{"compound": "Ti₅Te₈", "space_group": "C2/m, no. 12", "system": "neutral titanium self-interstitial, 26-atom cell", "method": "DFT-PBEsol", "average DOS within approximately ±0.4 eV of the Fermi level [states/eV per atom]": 0.848}
{"compound": "Al₂Ta₅TiC₄", "space_group": "P-3m1, no. 164", "method": "N12", "average DOS within approximately ±0.4 eV of the Fermi level [states/eV per atom]": 0.253}
{"compound": "MoWTaP₃", "space_group": "Pmm2, no. 25", "method": "r2SCAN+SOC", "average DOS within approximately ±0.4 eV of the Fermi level [states/eV per atom]": 0.349}
{"compound": "Sn₃PdSr₂", "space_group": "Fmmm, no. 69", "system": "lithium atom occupying a palladium lattice site, 1 in 4", "method": "DFT (LDA)", "average DOS within approximately ±0.4 eV of the Fermi level [states/eV per atom]": 0.419}
{"compound": "GaMn₂Ta", "space_group": "Fm-3m, no. 225", "system": "niobium atom occupying a tantalum lattice site, 1 in 8", "method": "DFT (LDA)", "average DOS within approximately ±0.4 eV of the Fermi level [states/eV per atom]": 0.923, "spin polarisation near the Fermi level [%]": -63.63, "cell spin magnetic moment [μ_B]": 15.9, "largest single-site spin moment (m_max) [μ_B]": 1.161}
{"compound": "Zn₉Mg₂Ca", "space_group": "C2/m, no. 12", "system": "aluminum atom occupying a zinc lattice site (site 2 of 3), 1 in 27", "method": "DFT-PBEsol", "average DOS within approximately ±0.4 eV of the Fermi level [states/eV per atom]": 0.281}
{"compound": "Ca2BiSb", "space_group": "R3m", "system": "neutral Bi interstitial, 32-atom cell", "method": "HSE12s", "average DOS within approximately ±0.4 eV of the Fermi level [states/eV per atom]": 0.222}
{"compound": "hexagonal ZrO", "space_group": "P-62m", "system": "Ir substituting for Zr (6-fold site), 1 in 27", "method": "DFT-HSE06", "average DOS within approximately ±0.4 eV of the Fermi level [states/eV per atom]": 0.106}
{"compound": "Pt₂Ca₅", "space_group": "P-1, no. 2", "system": "yttrium atom occupying a calcium lattice site (10-fold site), 1 in 20", "method": "vdW-DF3-opt2", "average DOS within approximately ±0.4 eV of the Fermi level [states/eV per atom]": 0.595}
{"compound": "RuVTa₆", "space_group": "I4/mmm, no. 139", "system": "silver atom occupying a ruthenium lattice site, 1 in 4", "method": "rev-vdW-DF2", "average DOS within approximately ±0.4 eV of the Fermi level [states/eV per atom]": 0.973}
{"compound": "CuSc₃Mg₂", "space_group": "P4/mmm, no. 123", "system": "lead atom occupying a magnesium lattice site, 1 in 8", "method": "DFT-r2SCAN", "average DOS within approximately ±0.4 eV of the Fermi level [states/eV per atom]": 0.839}
{"compound": "ZnRh₃La₂Ge₄", "space_group": "P-4m2, no. 115", "method": "DFT-PBEsol", "average DOS within approximately ±0.4 eV of the Fermi level [states/eV per atom]": 0.619}
{"compound": "Mo₆BaKTe₆", "space_group": "P-6, no. 174", "method": "DFT-PBEsol", "remark": "doubtful", "average DOS within approximately ±0.4 eV of the Fermi level [states/eV per atom]": 0.340}
{"compound": "T′-La2CuO4", "space_group": "I4/mmm", "method": "MS-B86bl", "average DOS within approximately ±0.4 eV of the Fermi level [states/eV per atom]": 0.125}
{"compound": "Sc2CuAl", "space_group": "P4/mmm", "system": "neutral Sc vacancy, 32-atom cell", "method": "DFT-PBEsol", "average DOS within approximately ±0.4 eV of the Fermi level [states/eV per atom]": 0.735}
{"compound": "Al₂NbTi", "space_group": "P4/mmm, no. 123", "method": "rev-vdW-DF2", "average DOS within approximately ±0.4 eV of the Fermi level [states/eV per atom]": 0.632}
{"compound": "Zr4AuN3", "space_group": "P63/mmc", "system": "S substituting for N (site 2 of 2), 1 in 18", "method": "DFT-PBEsol", "average DOS within approximately ±0.4 eV of the Fermi level [states/eV per atom]": 0.434}
{"compound": "Al₅AgTi₄", "space_group": "P4/mmm, no. 123", "system": "neutral aluminum vacancy (site 1 of 3), 40-atom cell", "method": "DFT (LDA)", "average DOS within approximately ±0.4 eV of the Fermi level [states/eV per atom]": 0.749}
{"compound": "Pt₇HfCa₂P₃", "space_group": "I-4m2, no. 119", "system": "neutral hafnium on the calcium site, 26-atom cell", "method": "r2SCAN+SOC", "average DOS within approximately ±0.4 eV of the Fermi level [states/eV per atom]": 0.364}
{"compound": "FeCu4S4", "space_group": "I-42m", "method": "DFT-r2SCAN", "average DOS within approximately ±0.4 eV of the Fermi level [states/eV per atom]": 0.353, "spin polarisation near the Fermi level [%]": 61.97, "largest single-site spin moment (m_max) [μ_B]": 3.273}
{"compound": "D022 Pt₃V", "system": "tin atom occupying a vanadium lattice site, 1 in 9", "method": "DFT-r2SCAN", "average DOS within approximately ±0.4 eV of the Fermi level [states/eV per atom]": 0.845, "spin polarisation near the Fermi level [%]": 33.90, "largest single-site spin moment (m_max) [μ_B]": 1.418}
{"compound": "Ga₂CuPd₄Sc", "space_group": "P4/mmm, no. 123", "system": "neutral copper vacancy, 32-atom cell", "method": "BEEF-vdW", "average DOS within approximately ±0.4 eV of the Fermi level [states/eV per atom]": 0.523}
{"compound": "ordered Sr₁.₇₅Ca₀.₂₅Ni", "space_group": "P1, no. 1", "method": "DFT-HSE06", "average DOS within approximately ±0.4 eV of the Fermi level [states/eV per atom]": 0.667}
{"compound": "GaZn₂PtSc₄", "space_group": "R-3m, no. 166", "system": "lutetium atom occupying a scandium lattice site (8-fold site), 1 in 16", "method": "HISS", "average DOS within approximately ±0.4 eV of the Fermi level [states/eV per atom]": 0.353}